* V4GaS8 [F-43m], (001) surface, 9.6 Å film: LDA net magnetic moment 0.13 μB/atom
* NiPS3 [C2/m], sheet, 1 layer: r2SCAN+rVV10 (remark: not the ground state) net magnetic moment 0.40 μB/atom
* Eu₃Zn₆AsP₅ [P31m]: PBEsol net magnetic moment 1.40 μB/atom
* VMnB2 [Amm2]: PBEsol net magnetic moment 0.33 μB/atom
* FeBiI(100) [Pmn2₁], film 5.6 angstroms in thickness: PBEsol (remark: doubtful) net magnetic moment 0.56 μB/atom
* hcp Gd(0001), film 8.5 angstroms in thickness: RPBE net magnetic moment 8.15 μB/atom
* Pd₂Ni₃ [Immm]: PBE net magnetic moment 0.56 μB/atom
* CoC₂N₂S₂ [C2/m], atomically thin sheet, 1L nanosheet: r2SCAN+rVV10 net magnetic moment 0.43 μB/atom